Within DFT-HSE06, Sc4C3 (#220) is found to have a cell volume per atom of 13.3 Å^3/atom.
Sc8N7 (#164) was studied in DFT-r2SCAN, where its cell volume per atom equals 12.3 Å^3/atom.
Tl4BaSe7 (P4/mbm) was studied in r²SCAN+rVV10, where its cell volume per atom equals 27.6 Å^3/atom.
Within DFT-r2SCAN, Mn2Si (#194) is found to have a cell volume per atom of 12.6 Å^3/atom.